Calculated properties

When MgZn₃O₄ (R3m) is calculated with GGA-PBEsol, the energy of formation is -1.78 eV/atom. When Mo₂TiN₃ (P3̄m1) (at 1.5 GPa) is calculated with GGA-PBE, the density of states within about 0.2 eV of the Fermi level is 0.490 states/eV per atom. When Nb₂AsP (Imm2) (+1% biaxial strain in the (100) plane) is calculated with GGA-PBEsol, the volume is 16.5 Å³/atom. When Pb8Se7Te (C2/m) (+2% biaxial strain in the (100) plane) is calculated with GFN1-xTB (tight binding), the volume is 26.7 Å³/atom. When Mg₂H₂GeO₅ (Imm2) is calculated with GGA-PBEsol, the lattice constant a is 8.718 Å, the lattice constant b is 10.95 Å, the lattice constant c is 5.160 Å, the density is 2.741 g/cm³, the mean distance to the nearest neighbour is 1.523 Å and the shortest distance from Ge to its first shell of neighbours is 1.743 Å. When InAlPSb (P3m1) (on the lattice of InAlAsSb) is calculated with PBE+D3(BJ), the bulk modulus is 45 GPa. When InAlSb₂ (F4̄3m) is calculated with GGA-PBEsol, the volume is 31.7 Å³/atom. When rock-salt CsBr (Fm3̄m) is calculated with r²SCAN, the volume is 49.0 Å³/atom.